DFT results

the reaction Rh(cyclo[CCHCHCHCH])* → Rh* + cyclo[CCHCHCHCH]* on Si-terminated MnP-type RhSi(011) (axes b < a < c)
functional: RPBE//rev-vdW-DF2
remark: this method puts whole depositions too far uphill
reaction energy with each species adsorbed separately: 1.17 eV

TiN(100) (clean surface), reaction Mo(MeCp)(CO)2(NO) → O* + C8H7MoNO2* (Mo(MeCp)(CO)2(NO) = dicarbonyl(methylcyclopentadienyl)(nitrosyl)molybdenum), 1.16 nm² cell
functional: RPBE//r2SCAN+rVV10
remark: not checked against measurements
energy change from isolated reactants to adsorbed products, surface annealed: -1.81 eV

reaction Ni(CH3CH(CH2)CH3)Cl* + H* → NiCl* + CH3CH(CH3)CH3* on Al/Ni-terminated NiAl(110)
functional: optB88-vdW//rev-vdW-DF2
remark: this method puts whole depositions too far uphill
reaction energy with each species adsorbed separately: -0.35 eV

amorphous HfO2 with 6.7 OH per nm², reaction HfCl4 → HfCl3* + Cl* at a full inhibitor layer of trimethoxy(propyl)silane (bound by Si(nPr)(OMe)3 + H* → SiC5H13O2* + CH4O; 2.5 per nm²), 1.19 nm² cell
functional: HSE06-D3(BJ)//r2SCAN+rVV10
remark: not checked against measurements; in the adsorbed product the ligand only bridges to the surface; one patch of a glass that a learned potential made
final-state energy with products adsorbed, relative to reactants at infinite separation: -1.42 eV

amorphous SiO2 surface bearing 4.1 OH groups per nm², reaction MoOF4 → MoOF3* + F* at a full inhibitor layer of (dimethylamino)trimethylsilane (bound by SiMe3(NMe2) + H* → SiC3H9* + C2H7N; 2.8 per nm²), less one molecule per cell,, 1.45 nm² cell
functional: optB88-vdW//r2SCAN+rVV10
remark: not checked against measurements; one patch of a glass that a learned potential made; the slab has a lower form
final-state energy with products adsorbed, relative to reactants at infinite separation: -0.76 eV

Co(0001): SiHOC(CH3)(CHC(CH3)(O))* -> SiOC(CH3)(CHC(CH3)(O))* + H*
functional: r2SCAN+rVV10//rev-vdW-DF2
remark: not checked against measurements
reaction energy with each species adsorbed separately: 0.13 eV

reaction Ir(EtCp)(chd)* → Ir(chd)* + (EtCp)* on Ir(111), chd: 1,3-cyclohexadiene
functional: rev-vdW-DF2
remark: this method puts whole depositions too far uphill
reaction energy with each species adsorbed separately: -2.90 eV

CH2C(C)CH* + O* -> CHC(C)CH* + OH* on Mo (111)
functional: optB88-vdW//rev-vdW-DF2
remark: not checked against measurements
reaction energy with each species adsorbed separately: 0.48 eV